Q: What does DFT-LDA give for tin(II) telluride (SnTe) [Fm-3m] (on the lattice of GeTe)?
A: The elastic constant C11 is 278.6 GPa, the elastic constant C12 is 19.90 GPa, the elastic constant C44 is -1.15 GPa, the shear modulus (Hill average) is 30.55 GPa, the Young's modulus (Hill average) is 83.05 GPa and the Poisson's ratio (Hill average) is 0.359.

Task: estimate the PBE+U result for CaEu2Zn8 [Immm].
Answer: formation energy -0.25 eV per atom